First-principles data

- Mo2SiGe3 (Pm): PET-OMat-S (machine-learned potential) formation energy -0.16 eV per atom
- monoclinic Al₃PAsSb (Cm): GW (G0W0@PBE) calculated smallest direct gap 1.527 eV